Simulation summary

Crystal & Symmetry & Theory & Remark & net spin moment [μB/atom] \\
\hline
TlBi2O4I & P4/mmm & optB86b-vdW & - & 0.0 \\
WMo4N3 & P-6m2 & DFT (r2SCAN) & - & 0.0 \\
Rb6Mg7Pb5 & I4mm & DFT (r2SCAN) & - & 0.0 \\
quadruple perovskite HoCu3Fe4O12 & - & r²SCAN+U & 4f moments left out & 0.0 \\
Na3Au2O4F & C2/m & DFT (r2SCAN) & - & 0.0 \\
LaAcMo2N6 & Pmc2_1 & r²SCAN+D4 & - & 0.0 \\
Rb2TcI6 & Fm-3m & r²SCAN+rVV10 & - & 0.0 \\
NaNbN2 & P6_3/mmc & DFT (r2SCAN) & - & 0.0 \\
TlOF & C2/c & DFT (r2SCAN) & - & 0.0 \\
RbKCu2F6 & P4/mcc & DFT (r2SCAN) & - & 0.0 \\
Ra2BiPaO6 & R-3 & hybrid DFT (HSE06) & - & 0.0 \\
CsCr5S8 & C2/m & DFT-PBE & - & 0.0 \\